First-principles data

r²SCAN+DMFT at 600 K with a fixed double counting gives Hf2Fe3Al (R-3m) a visible light transmittance of a 10 nm metal film (DMFT) of 18 %, an E_g from paramagnetic DMFT optics of 0.0 eV, a DMFT optical conductivity integrated up to 0.5 eV, normalized to the band-structure value of 83 %, an absorption coefficient at a wavelength of 5000 nm from dynamical mean-field theory of 29.1 per μm, a R(5000 nm) from DMFT of 84 % and a DMFT solar absorptance of a flat surface of 36.4 %.

r²SCAN+U gives Li3Ti2V3O10 (P1) a heat of formation of -2.72 eV per atom.

HSE06 predicts that HgSnS (P21/m) has a heat of formation of -0.24 eV per atom.

r²SCAN predicts that Sc2O2S (P63/mmc) has a heat of formation of -3.34 eV per atom. Measurements on Sc2O2S (P63/mmc) find a formation enthalpy of -1828 kJ/mol (hexagonal, 298 K).